Simulation summary

r2SCAN ΔSCF on r2SCAN+rVV10 geometries predicts that a surface Pt atom (bonded to 9 Pt, and to Cl of the adsorbate; level with the adsorbate-free surface's top heavy atom; one of 6 alike) beside the adsorbed product of the step TiCl3* → TiCl2* + Cl* (earlier: TiCl4 dissociates at its bond to Cl) on bare Pt(111) (coverage 0.94 per nm²) (remark: its lab check passed, but had no case like this; the program warned about the relaxation's electronic state; the product may have lower forms) has a core-level Pt 4f7/2 binding energy (from the Fermi level, calibrated to one measured line) of 70.97 eV, a core-level Pt 4f7/2 binding-energy shift (relative to the substrate's own line) of -0.09 eV, an initial-state part of the Pt 4f7/2 shift (relative to the substrate's own line) of -0.20 eV and a final-state (screening) part of the Pt 4f7/2 shift (relative to the substrate's own line) of 0.11 eV.
RPBE ΔSCF on r2SCAN+rVV10 geometries gives a Pt atom (bonded to 4 C, and to 2 Ru and Al of the surface) of intact adsorbed Pt(MeCp)Me3 on bare RuAl (110) substrate (areal coverage of 1.00 per square nanometer) (remark: its lab check passed, but had no case like this; partly dissociated, with a bond stretched by over 18%; its calibration, in a metal, may not carry over; at best metastable, as a reacted form is lower; less sure for a transition metal in a compound) a core-level Pt 4f7/2 binding energy (from the Fermi level, calibrated to one measured line) of 72.26 eV.